Computed values

- LuRhAu2 (space group P4/mmm): PBEsol DOS within ~0.2 eV of E_F 0.140 states/eV per atom, Voigt–Reuss–Hill shear modulus 59.74 GPa, Hill-averaged Young's modulus 159.8 GPa, elastic stiffness coefficient c11 236.5 GPa, elastic stiffness coefficient c12 112.4 GPa, elastic stiffness coefficient c13 138.3 GPa